Calculated properties

Compound, Space group, System, Theory, Remark, Result
Si2GeN4, P21/m, "S substituting for N (site 4 of 4), 1 in 16", PBE+D3(BJ), -, M_tot per cell 1 μB; largest local spin magnetic moment μ_spin 0.668 μB
MgZnSSe, Pmm2, "As substituting for Se, 12.5% As", GGA-PBE, -, M_tot per cell 0.998 μB; largest local spin magnetic moment μ_spin 0.300 μB
LiN3Na2O6, Cm, "V_N^0 (2-fold site), periodic cell with 24 atoms", RPBE, -, M_tot per cell 1 μB; largest local spin magnetic moment μ_spin 0.509 μB
phenacite-type Ge3N4, -, "V_N^0 (site 1 of 2), periodic cell with 28 atoms", GGA-PBE, doubtful, M_tot per cell 0.407 μB; largest local spin magnetic moment μ_spin 0.096 μB
alpha-BiFeO3, -, "Sn_Bi, 1 of 6 replaced", GGA-PBE, doubtful, M_tot per cell 0.072 μB; largest local spin magnetic moment μ_spin 3.609 μB
HfN8Si5, I-4, "V_N^0 (next to 3 Si), periodic cell with 28 atoms", DFT-LDA, -, M_tot per cell 0.992 μB; largest local spin magnetic moment μ_spin 0.371 μB
Ta2O5, Cmmm, "N substituting for O (site 1 of 3), 5% N", DFT-LDA, -, M_tot per cell 1 μB; largest local spin magnetic moment μ_spin 0.636 μB
S2SeZn3, R3, "In_Zn (site 2 of 4), 1 of 12 replaced", PBEsol+D3, doubtful, M_tot per cell 0.331 μB; largest local spin magnetic moment μ_spin 0.105 μB
AsBr2RbSn2, P-6m2, "S_Br, 1 of 8 replaced", GGA-PBE, doubtful, M_tot per cell 0.000 μB; largest local spin magnetic moment μ_spin 0.000 μB
CdHgSeTe, R3m, "Sb_Se, 1 of 7 replaced", DFT-LDA, doubtful, M_tot per cell 0.000 μB; largest local spin magnetic moment μ_spin 0.000 μB
BiBr3, C2/m, "Sn_Bi, 1 of 8 replaced", rev-vdW-DF2, -, M_tot per cell 0.999 μB; largest local spin magnetic moment μ_spin 0.254 μB
Cr2MnO4, F-43m, "V_O^0 (site 2 of 2), periodic cell with 28 atoms", PW91+U, -, M_tot per cell 24 μB; largest local spin magnetic moment μ_spin 4.559 μB
Sn2S3Se, Imm2, "P substituting for S (site 3 of 3), 1 in 12", r²SCAN, -, M_tot per cell 0.998 μB; largest local spin magnetic moment μ_spin 0.318 μB
Co3GaSnS2, R-3m, "Pb substituting for Ga, 1 in 4", GGA-PBEsol, -, M_tot per cell 0.996 μB; largest local spin magnetic moment μ_spin 0.100 μB
O3PbS3Sb2, Cm, "Ge_Sb, 1 of 6 replaced", DFT-LDA, doubtful, M_tot per cell 0.000 μB; largest local spin magnetic moment μ_spin 0.000 μB
AlLiS2, R3m, "Mg_Al, 1 of 7 replaced", rSCAN, "doubtful: the moment doesn't fit the electron count, so bands are partly filled on this k-mesh", M_tot per cell 0.747 μB; largest local spin magnetic moment μ_spin 0.145 μB
Br3CsV, P63/mmc, "v_Br^0, periodic cell with 30 atoms", GGA-PBEsol, not the ground state, M_tot per cell 19 μB; largest local spin magnetic moment μ_spin 2.624 μB
CuGaW2O8, P2, "P substituting for O (site 4 of 4), 1 in 16", BLYP, "doubtful: the moment doesn't fit the electron count, so bands are partly filled on this k-mesh", M_tot per cell 0.737 μB; largest local spin magnetic moment μ_spin 0.337 μB
NaS2Y, R-3m, "V_Y^0, periodic cell with 28 atoms", r²SCAN, -, M_tot per cell 3.001 μB; largest local spin magnetic moment μ_spin 0.268 μB
Al2GaInO6, R3, "N_O (site 1 of 2), 16.7% N-doped", GGA-PBEsol, -, M_tot per cell 1 μB; largest local spin magnetic moment μ_spin 0.494 μB
SC16 ClCu, -, "O_Cl, 1 of 16 replaced", DFT-LDA, "doubtful: the moment doesn't fit the electron count, so bands are partly filled on this k-mesh", M_tot per cell 0.890 μB; largest local spin magnetic moment μ_spin 0.141 μB
ordered Sc0.75In0.25N, Cmmm, "Ge_N (next to 2 In and 4 Sc), 1 of 16 replaced", r²SCAN, "doubtful: the moment doesn't fit the electron count, so bands are partly filled on this k-mesh", M_tot per cell 0.562 μB; largest local spin magnetic moment μ_spin 0.102 μB
Ge3Si3N8, R3, "neutral N vacancy (next to 3 Ge), 28-atom cell", DFT-LDA, -, M_tot per cell 0.944 μB; largest local spin magnetic moment μ_spin 0.199 μB
In4SSe2Te, P3m1, "P_Se (site 2 of 2), 12.5% P-doped", PBE+D3(BJ), "doubtful: the moment doesn't fit the electron count, so bands are partly filled on this k-mesh", M_tot per cell 0.555 μB; largest local spin magnetic moment μ_spin 0.042 μB
KLiTe, P4/nmm, "Co_Li, 25% Co doping, +1.5% biaxial strain in the (001) plane", GGA-PBEsol, -, M_tot per cell 2 μB; largest local spin magnetic moment μ_spin 1.718 μB
Bi2TeI, R-3m, "Br substituting for Te, 25% Br", r2SCAN+D4, doubtful, M_tot per cell 0.380 μB; largest local spin magnetic moment μ_spin 0.157 μB
CsCl-type BeCo, -, "As_Be, 1 of 16 replaced", r²SCAN, doubtful, M_tot per cell 2.523 μB
rutile F2Mg, -, "S_F, 1-in-16 doping, with +1.5% equibiaxial strain parallel to (001)", RPBE, -, M_tot per cell 1 μB; largest local spin magnetic moment μ_spin 0.464 μB
Se4SnZr, P-3m1, "Bi_Sn, 1 of 4 replaced", r2SCAN+D3(BJ), "doubtful: the moment doesn't fit the electron count, so bands are partly filled on this k-mesh", M_tot per cell 0.557 μB; largest local spin magnetic moment μ_spin 0.047 μB
AlB3N4, P-4m2, "Hg_B (site 2 of 2), 16.7% Hg-doped", r²SCAN, "doubtful: the moment doesn't fit the electron count, so bands are partly filled on this k-mesh", M_tot per cell 0.675 μB; largest local spin magnetic moment μ_spin 0.113 μB
S2Se3Te3Zr4, P3m1, "I_Te (site 3 of 3), 1 of 9 replaced", r²SCAN, -, M_tot per cell 0.915 μB; largest local spin magnetic moment μ_spin 0.131 μB
antifluorite Li2Te, -, "As_Te, 25% As-doped", r²SCAN, "doubtful: the moment doesn't fit the electron count, so bands are partly filled on this k-mesh", M_tot per cell 0.531 μB; largest local spin magnetic moment μ_spin 0.146 μB